DFT results

## Zn2In2O5 (R3m)
hybrid DFT (HSE06) results
electronic dielectric constant: 3.96
refractive index (RI): 1.99
birefringence Δn: 0.037
sub-bandgap reflectance: 0.110
electronic part of the polarisability (α_el): 13.8 Å³ per formula unit
measured: Zn2In2O5 (phase not stated): refractive index 2.4 (film, approximate value)

## PbZrO4 (I41md)
hybrid DFT (HSE06) results
electronic dielectric constant: 4.94
refractive index (RI): 2.22
birefringence Δn: 0.125
sub-bandgap reflectance: 0.144
electronic part of the polarisability (α_el): 11.0 Å³ per formula unit

## CaFe3O5 (Cmcm)
r2SCAN+U and HSE06 results
electronic dielectric constant: 5.37
ionic dielectric constant: 16.8
refractive index (RI): 2.32
birefringence Δn: 0.043
sub-bandgap reflectance: 0.158
electronic part of the polarisability (α_el): 13.7 Å³ per formula unit

## denningite-type CuMnTe4O10
r2SCAN+U and HSE06 results
electronic dielectric constant: 3.96
ionic dielectric constant: 9.93
refractive index (RI): 1.99
birefringence Δn: 0.259
sub-bandgap reflectance: 0.110
electronic part of the polarisability (α_el): 29.2 Å³ per formula unit